First-principles data

Compound, Symmetry, System, Method, Remark, Result
Rh4CuAl5, P-6m2, on the lattice of Ag4CuAl5, DFT-r2SCAN, -, average nearest-neighbor distance 2.684 Å; ⟨d⟩ from the Rh site to its 12 NNs 2.784 Å
AuCd-type PtNb, -, +5.4% shear strain between [010] and [001], DFT-r2SCAN, -, average nearest-neighbor distance 2.760 Å; shortest Pt nearest-neighbour distance 2.760 Å; longest Pt–X distance (X = first-shell neighbor) 3.010 Å
yttrium zirconium tin carbide YZrSnC, P-6m2, on the lattice of ScZrSnC, DFT-r2SCAN, -, average nearest-neighbor distance 2.505 Å; ⟨d⟩ from the Y site to its 3 NNs 2.418 Å
TlTeS, P1, "+2.25% biaxial strain in the (001) plane, other dimensions held", DFT-r2SCAN, -, average nearest-neighbor distance 2.677 Å; shortest Te nearest-neighbour distance 2.383 Å; longest Te–X distance (X = first-shell neighbor) 3.320 Å
barium hafnium oxide Ba4Hf3O10, I4/mmm, +2.25% shear strain between [100] and [001], DFT-HSE06, -, average nearest-neighbor distance 2.247 Å; shortest O nearest-neighbour distance 2.072 Å; longest O–X distance (X = first-shell neighbor) 2.114 Å
Ti2Zr2Se3S5, Cm, -, r2SCAN+D3(BJ), "doubtful: the cells may differ in a second way, such as a distortion that only some of them made, so their differences needn't come from the stated change", average nearest-neighbor distance 2.463 Å
W6PtAg intermetallic, Pm-3, on the lattice of Nb6PtAg, DFT-r2SCAN, -, average nearest-neighbor distance 2.637 Å; ⟨d⟩ from the W site to its 14 NNs 3.019 Å
CdZnGe2Bi4, I-4, "-4.5% biaxial strain in the (001) plane, other dimensions held", DFT-r2SCAN, -, average nearest-neighbor distance 2.671 Å; shortest Bi nearest-neighbour distance 2.641 Å; longest Bi–X distance (X = first-shell neighbor) 2.781 Å
indium aluminum nitride InAl2N3, P-3m1, "+3% uniaxial strain along [1-100], other dimensions held", DFT-r2SCAN, -, average nearest-neighbor distance 2.103 Å; shortest N nearest-neighbour distance 2.063 Å; longest N–X distance (X = first-shell neighbor) 2.288 Å
Al2B6N5P3, P3m1, "-4.5% biaxial strain in the (0001) plane, other dimensions held", DFT-r2SCAN, -, average nearest-neighbor distance 1.670 Å; shortest N nearest-neighbour distance 1.536 Å; longest N–X distance (X = first-shell neighbor) 1.834 Å
zirconium vanadium nitride Zr2VN3, Amm2, on the lattice of Nb2VN3, DFT-PBEsol, -, average nearest-neighbor distance 2.134 Å; ⟨d⟩ from the Zr site to its 6 NNs 2.200 Å
KLi2As, R3m, on the lattice of KLi2P, DFT-PBEsol, -, average nearest-neighbor distance 2.634 Å; ⟨d⟩ from the As site to its 6 NNs 2.524 Å
AlNH2, P3m1, on the lattice of GaNH2, r2SCAN+D3(BJ), -, average nearest-neighbor distance 1.319 Å; average first-shell bond length around the Al site 1.608 Å
ZrGeC2, P3m1, on the lattice of ZrSiC2, DFT-r2SCAN, -, average nearest-neighbor distance 1.991 Å; ⟨d⟩ from the Ge site to its 4 NNs 2.000 Å
CuCNSe, R3m, on the lattice of CuCNS, DFT-r2SCAN, -, average nearest-neighbor distance 1.485 Å; average first-shell bond length around the Se site 1.790 Å
Ti2Mo2S5Se3, P3m1, +1.12% shear strain between [11-20] and [1-100], r2SCAN+D3(BJ), -, average nearest-neighbor distance 2.440 Å; shortest S nearest-neighbour distance 2.387 Å; longest S–X distance (X = first-shell neighbor) 2.437 Å
HgGePAs, I212121, on the lattice of CdGePAs, DFT-r2SCAN, -, average nearest-neighbor distance 2.429 Å; ⟨d⟩ from the Hg site to its 4 NNs 2.600 Å
AlGaNAs, R3m, +1.2% shear strain between [0001] and [11-20], DFT-PBEsol, -, average nearest-neighbor distance 2.083 Å; shortest Ga nearest-neighbour distance 1.973 Å; longest Ga–X distance (X = first-shell neighbor) 1.973 Å
Li2SiSSe2, Imm2, on the lattice of Li2GeSSe2, DFT-HSE06, -, average nearest-neighbor distance 2.329 Å; ⟨d⟩ from the Si site to its 4 NNs 2.266 Å
zinc-blende ZnSe, F-43m, "+2% biaxial strain in the (110) plane, other dimensions held", DFT-r2SCAN, -, average nearest-neighbor distance 2.480 Å; shortest Se nearest-neighbour distance 2.480 Å; longest Se–X distance (X = first-shell neighbor) 2.492 Å
Pt2Sn2S7Te, Cm, +5.4% shear strain between [001] and [010], DFT-HSE06, -, average nearest-neighbor distance 2.431 Å; shortest Pt nearest-neighbour distance 2.360 Å; longest Pt–X distance (X = first-shell neighbor) 2.641 Å
tungsten aluminum carbide W2AlC, P63/mmc, on the lattice of Ti2AlC, DFT-r2SCAN, -, average nearest-neighbor distance 2.313 Å; ⟨d⟩ from the W site to its 3 NNs 2.139 Å
ordered Sn0.2Ge0.8, R3m, "+1.6% uniaxial strain along [0001], other dimensions held", DFT-r2SCAN, -, average nearest-neighbor distance 2.524 Å; shortest Sn nearest-neighbour distance 2.596 Å; longest Sn–X distance (X = first-shell neighbor) 2.685 Å
CsICl2, P63/mmc, on the lattice of RbICl2, DFT-r2SCAN, -, average nearest-neighbor distance 2.744 Å; ⟨d⟩ from the Cs site to its 6 NNs 3.332 Å
Zr4O2SbS, P-6m2, on the lattice of Zr4C2SbS, DFT-r2SCAN, -, average nearest-neighbor distance 2.459 Å; ⟨d⟩ from the O site to its 6 NNs 2.326 Å
Ir2CuAl4 intermetallic, R-3m, +0.75% shear strain between [1-100] and [11-20], DFT-r2SCAN, -, average nearest-neighbor distance 2.501 Å; shortest Ir nearest-neighbour distance 2.474 Å; longest Ir–X distance (X = first-shell neighbor) 2.891 Å
strontium copper sulfide Sr2CuS3, Immm, on the lattice of Ba2CuS3, DFT-r2SCAN, -, average nearest-neighbor distance 2.606 Å; ⟨d⟩ from the Sr site to its 7 NNs 3.195 Å
Ga3BP3As, Amm2, on the lattice of Ga3BP3Sb, DFT-r2SCAN, -, average nearest-neighbor distance 2.225 Å; ⟨d⟩ from the As site to its 4 NNs 2.403 Å
Co7Al intermetallic, Fm-3m, "+1.5% uniaxial strain along [001], other dimensions held", DFT-r2SCAN, -, average nearest-neighbor distance 2.505 Å; shortest Al nearest-neighbour distance 2.505 Å; longest Al–X distance (X = first-shell neighbor) 2.524 Å
lithium magnesium platinum arsenide LiMgPtAs, F-43m, on the lattice of LiMgPtSb, DFT-PBEsol, -, average nearest-neighbor distance 2.797 Å; ⟨d⟩ from the As site to its 8 NNs 2.797 Å
Cd2SiO4, I-42d, on the lattice of Zn2SiO4, DFT-r2SCAN, -, average nearest-neighbor distance 1.741 Å; ⟨d⟩ from the Cd site to its 4 NNs 2.099 Å
Sb3AlN3P, P3m1, on the lattice of In3AlN3P, DFT-r2SCAN, -, average nearest-neighbor distance 2.176 Å; average first-shell bond length around the Sb site 2.311 Å